Calculated properties

When thermal ALD of RuAl on Al-terminated RuAl(100) from Ru(C6H6)(chd), then AlH3(N(CH3)3) (doses: 10 Pa for 2 s then 100 Pa for 10 s, with 5 s purges, chd: 1,3-cyclohexadiene) is calculated with a mean-field microkinetic model on rev-vdW-DF2 (worse than guessing on published processes) (remark: this model missed its lab check; growth from the precursor alone may be false; the model has no sink for the precursor's carbon, so any that stays limits growth; some by-products' volatility is assumed; the cycles deposit an excess of the co-reactant's metal, off the film's composition, with solid Al4C3 favoured; the co-reactant alone keeps depositing its own metal), the net Al growth per cycle at 300 °C is 2600 atoms/nm², the net Ru growth per cycle at 300 °C is 0.15 atoms/nm², the net Al growth per cycle at 400 °C is 120000 atoms/nm² and the net Ru growth per cycle at 400 °C is 0.70 atoms/nm².
We ran a mean-field microkinetic model on RPBE//rev-vdW-DF2 (worse than guessing on published processes) on thermal ALD of TiAl on Al-terminated γ-TiAl(110) using sequential pulses of Ti(CH3)Cl3, Al(CH3)2Cl and H2 (doses: 10 Pa for 2 s then 100 Pa for 10 s then 100 Pa for 10 s, with 5 s purges) (remark: this model missed its lab check; growth from the precursor alone may be false; the model has no sink for the precursor's carbon, so any that stays limits growth; saturation is unsure, as dense layers rebuild the surface; no growth of TiAl, with solid TiC favoured; that may be false, as this functional puts deposition too far uphill; the precursor alone deposits more if its residues can form a compound; not yet steady) and found that its net Al growth per cycle at 200 °C is 0.017 atoms/nm² and its net Ti growth per cycle at 200 °C is 0.00 atoms/nm².
When thermal ALD of IrAl on Al/Ir-terminated IrAl(110) from Ir(EtCp)(cod), then Al(CH3)3, then H2 (doses: 10 Pa for 2 s then 100 Pa for 10 s then 100 Pa for 10 s, with 5 s purges, cod: 1,5-cyclooctadiene) is calculated with a mean-field microkinetic model on optB88-vdW//rev-vdW-DF2 (worse than guessing on published processes) (remark: this model missed its lab check; the model has no sink for the precursor's carbon, so any that stays limits growth; the cycles deposit an excess of the co-reactant's metal, with solid Al4C3 favoured), the net Al growth per cycle at 400 °C is 8.5 atoms/nm² and the net Ir growth per cycle at 400 °C is 0.0052 atoms/nm².
When thermal ALD of NiAl on Al/Ni-terminated NiAl(110) from Ni(iPr-dad)2, then AlH(CH3)2 (doses: 10 Pa for 2 s then 100 Pa for 10 s, with 5 s purges, iPr-dad: 1,4-diisopropyl-1,4-diazabutadiene) is calculated with a mean-field microkinetic model on r²SCAN+rVV10//rev-vdW-DF2 (worse than guessing on published processes) (remark: this model missed its lab check; the model has no sink for the precursor's carbon, so any that stays limits growth; saturation is unsure, as dense layers rebuild the surface; the cycles deposit an excess of the co-reactant's metal, with solid C favoured; the co-reactant alone keeps depositing its own metal), the net Al growth per cycle at 400 °C is 36 atoms/nm² and the net Ni growth per cycle at 400 °C is 0.00 atoms/nm².
When thermal ALD of Al3Ti on Al-terminated Al3Ti(110) from Ti(N(CH3)2)2Cl2, then Al(CH3)3, then H2 (doses: 10 Pa for 2 s then 100 Pa for 10 s then 100 Pa for 10 s, with 5 s purges) is calculated with a mean-field microkinetic model on RPBE//rev-vdW-DF2 (worse than guessing on published processes) (remark: this model missed its lab check; growth from the precursor alone may be false; the model has no sink for the precursor's carbon, so any that stays limits growth; saturation is unsure, as dense layers rebuild the surface; the cycles deposit an excess of the co-reactant's metal, with solid C favoured; the co-reactant alone keeps depositing its own metal), the net Al growth per cycle at 400 °C is 4.9 atoms/nm² and the net Ti growth per cycle at 400 °C is 0.00 atoms/nm².
We ran a mean-field microkinetic model on rev-vdW-DF2 (worse than guessing on published processes) on thermal ALD of RhAl on Al/Rh-terminated RhAl(110) from Rh(CH2CHCH2)3, then AlH3(N(CH3)3) (doses: 10 Pa for 2 s then 100 Pa for 10 s, with 5 s purges) (remark: this model missed its lab check; the model has no sink for the precursor's carbon, so any that stays limits growth; the cycles deposit an excess of the co-reactant's metal, with solid C favoured; the co-reactant alone keeps depositing its own metal) and found that its net Al growth per cycle at 100 °C is 24 atoms/nm², its net Rh growth per cycle at 100 °C is 0.00 atoms/nm², its net Al growth per cycle at 200 °C is 18000 atoms/nm², its net Rh growth per cycle at 200 °C is 0.030 atoms/nm², its net Al growth per cycle at 300 °C is 1.4e+06 atoms/nm² and its net Rh growth per cycle at 300 °C is 0.018 atoms/nm².
When thermal ALD of CuAl2 on Al-terminated θ-CuAl2(001) from Cu(P(CH3)3)Cp, then Al(CH3CH(CH2)CH3)3 (doses: 10 Pa for 2 s then 100 Pa for 10 s, with 5 s purges) is calculated with a mean-field microkinetic model on rev-vdW-DF2 (worse than guessing on published processes) (remark: this model missed its lab check; the precursor already loosens a ligand as it lands; the model has no sink for the precursor's carbon, so any that stays limits growth; saturation is unsure, as dense layers rebuild the surface; the cycles deposit an excess of the co-reactant's metal, off the film's composition, with solid C favoured; the amount may depend on the film's assumed reach; the co-reactant alone keeps depositing its own metal), the net Al growth per cycle at 200 °C is 7400 atoms/nm² and the net Cu growth per cycle at 200 °C is 23 atoms/nm².
When thermal ALD of Al3Sc on Al/Sc-terminated Al3Sc(111) from Sc(Me-amd)3, then AlI3, then H2 (doses: 10 Pa for 2 s then 100 Pa for 10 s then 100 Pa for 10 s, with 5 s purges, Me-amd: N,N'-dimethylacetamidinate) is calculated with a mean-field microkinetic model on optB88-vdW//rev-vdW-DF2 (worse than guessing on published processes) (remark: this model missed its lab check; the precursor already loosens a ligand as it lands; the model has no sink for the precursor's carbon, so any that stays limits growth; saturation is unsure, as dense layers rebuild the surface; no growth of Al3Sc, with solid ScN favoured; that may be false, as this functional puts deposition too far uphill; not yet steady; the outcome rests on a by-product's vapour pressure, which is very unsure), the net Al growth per cycle at 300 °C is -0.15 atoms/nm² and the net Sc growth per cycle at 300 °C is -0.042 atoms/nm².
We ran a mean-field microkinetic model on r²SCAN+rVV10//rev-vdW-DF2 (worse than guessing on published processes) on thermal ALD of Al3Ta on Al-terminated Al3Ta(110) using TaI5, Al(CH3)3 and H2 in sequence (doses: 10 Pa for 2 s then 100 Pa for 10 s then 100 Pa for 10 s, with 5 s purges) (remark: this model missed its lab check; growth from the precursor alone may be false; saturation is unsure, as dense layers rebuild the surface; no growth of Al3Ta, with solid TaC favoured; that may be false, as this functional puts deposition too far uphill) and found that its net Al growth per cycle at 200 °C is 0.00 atoms/nm² and its net Ta growth per cycle at 200 °C is 0.00 atoms/nm².